First-principles data

## HfZrO4 (Pc), vacancy of Hf next to a vacancy of O, an ordered alloy
PBE0 results
remark: the host may rearrange around v_Hf–v_O(0)
transition level (0/2−) above Ev: 1.87 eV

## BaSi(PO4)2 (C2/m), C on O's site, site 8j at 0.02 0.25 0.33
HSE results
remark: further charges may be stable
double acceptor level (−/2−) above Ev: 5.40 eV
double acceptor level (−/2−) below Ec: 2.00 eV